Computed values

When ZnHfN2 (I41/amd) is calculated with vdW-DF-cx, the hole effective mass (harmonic mean over directions) is 0.563 m₀.